With r2SCAN+rVV10, we obtain for the etch step (*Ge)3GeCl + HF(g) → (*Ge)3GeF + HCl(g) (HF replacing Cl) on Ge(111) with a single chlorine atom chemisorbed on each first-layer germanium atom (computational cell spanning 1.25 nm² in the surface plane) a new Ge-F bond length in the product of 1.75 angstrom.